Computed values

Pb3CdSeTe3 (space group Amm2)
functional: HISS
computed direct band gap: 1.248 eV
directional harmonic mean hole mass ⟨1/m_h*⟩⁻¹: 0.139 mₑ

W2Mo3S4Se6 (space group Cm), ultrathin sheet, thickness 1 layer
functional: r2SCAN+D3(BJ)
computed direct band gap: 1.655 eV